Computed values

With DFT-PBEsol, we obtain for TaNbW2C2 (Pm) an average DOS within approximately ±0.4 eV of the Fermi level of 0.381 states/eV per atom.
Calculations on hexagonal VSi2 (+1.2% uniaxial deformation along [11-20]) with DFT-r2SCAN yield an average DOS within approximately ±0.2 eV of the Fermi level of 0.537 states/eV per atom, an E(ε) − E(0) of 2.073 meV/atom and a uniaxial normal stress (compression negative) of 4.448 GPa.
With PET-MAD-S 1.6 (machine-learned potential), we obtain for CaAgF4 (I4/mcm) a bulk modulus B of 79 GPa.
Calculations on YPt5As (P4/mmm) with MACE-MPA-0 (machine-learned potential) yield a minimum optical phonon frequency ω_min at the Γ point (imaginary modes negative) of 72.27 cm^-1.
Calculations on RbSnInCl6 (P312) with DFT-HSE06 yield an average electron effective mass of 1.07 m_e.
With AM05, we obtain for Pd2AsTe (P-6m2) an average DOS within approximately ±0.2 eV of the Fermi level of 0.512 states/eV per atom and a mean magnitude of the group velocity on the Fermi surface of 5.714 10⁵ m/s.
With DFT-r2SCAN, we obtain for NaIrTe2 (P-3m1) (remark: without LO-TO splitting) a maximum zone-center phonon frequency (no LO-TO splitting) of 182 cm^-1.
With revTPSS, we obtain for Ta2HfW5 (P-4m2) a mean atomic volume of 17 Å³/atom.